First-principles data

compound; symmetry; case; method; remark; strain normal to the (0001) plane [%]
Se; P3121; +2.4% biaxial strain in the (0001) plane; PBE+D3(BJ); -; -1.298
MoNbSe₂Te₂; P6̄m2; biaxial ε∥ = -2%, (0001) plane; rev-vdW-DF2; -; 1.859
Cd₂Mg₂Se₃Te; P3m1; biaxial ε∥ = +3.6%, (0001) plane; DFT (PBE); -; -3.013
Bi₂LaLi₃; P3̄m1; biaxial ε∥ = +2%, (0001) plane; DFT (PBEsol); -; -1.072
SnSi₅Ge₆; P3m1; biaxial ε∥ = +3%, (0001) plane; DFT (PBEsol); -; -0.921
GaInPSb; P3m1; biaxial ε∥ = -1.6%, (0001) plane; DFT (PBE); -; 0.847
Zn₅S₂Se₂Te; R3m; biaxial ε∥ = +0.8%, (0001) plane; DFT (PBEsol); -; -0.497
wurtzite AlSb; -; biaxial ε∥ = +2.4%, (0001) plane; DFT (PBEsol); -; -1.118
WTaCSi; R3m; biaxial ε∥ = -1%, (0001) plane; DFT (PBE); -; 1.195
CrAgSeTe; R3m; biaxial ε∥ = -3%, (0001) plane; DFT (PBEsol); -; 5.074
FeRuBi₂O₆; R3; biaxial ε∥ = -2%, (0001) plane; DFT (PBEsol); -; 3.964
LaRu3Si2; P6/mmm; -0.8% biaxial strain in the (0001) plane; DFT (PBEsol); -; 0.846
ScAuSi; P-6m2; -1.5% biaxial strain in the (0001) plane; r2SCAN meta-GGA; -; 1.199
ScGe₂SbTe₅; P3m1; biaxial ε∥ = -1%, (0001) plane; rev-vdW-DF2; -; 0.811
Na₆PBi; R3̄m; biaxial ε∥ = +2.4%, (0001) plane; DFT (PBEsol); -; -0.296
Si7C4Ge3; R3m; -2.25% biaxial strain in the (0001) plane; DFT (PBE); -; 1.401
AuPd; R3̄m; biaxial ε∥ = +0.75%, (0001) plane; DFT (PBEsol); -; -0.747
SnGeSeTe; R3m; biaxial ε∥ = +1.5%, (0001) plane; DFT (PBEsol); -; -1.564
Sc₃GaO₆; R3; biaxial ε∥ = -2%, (0001) plane; r2SCAN meta-GGA; -; 1.879
2H-SnS2; P-3m1; -0.8% biaxial strain in the (0001) plane; PBE+D3(BJ); -; 0.702
TaNbW2S4Se4; P-6m2; -0.8% biaxial strain in the (0001) plane; PBE+D3(BJ); -; 0.157
MnCoFe₂; R3m; biaxial ε∥ = -1.5%, (0001) plane; DFT (PBE); doubtful; -0.520
NbTaK₂O₆; R3m; biaxial ε∥ = +1.5%, (0001) plane; DFT (PBE); -; -0.671
Ga₃AlCu₄O₈; P3̄m1; biaxial ε∥ = -1.2%, (0001) plane; DFT (PBE); -; 0.468
Nb3N2; R-3m; +2% biaxial strain in the (0001) plane; DFT (PBE); -; -1.788
CrSe2; P-3m1; -0.75% biaxial strain in the (0001) plane; rev-vdW-DF2; -; 0.752
Ni₃ZnO₄; R3̄m; biaxial ε∥ = +2%, (0001) plane; DFT (PBEsol); -; -2.350
Co₃Mn₃S₈; R3̄m; biaxial ε∥ = -1.2%, (0001) plane; DFT (PBE); -; 0.896
ZnCa₅O₆; P6̄m2; biaxial ε∥ = +3%, (0001) plane; r2SCAN meta-GGA; -; -1.497
α-quartz SiO₂; -; biaxial ε∥ = -1.2%, (0001) plane; DFT (PBE); -; 0.206
TiTaC2; R-3m; +1% biaxial strain in the (0001) plane; DFT (PBEsol); -; -0.634
TaSiC₂; P3m1; biaxial ε∥ = -0.5%, (0001) plane; DFT (PBEsol); -; 0.321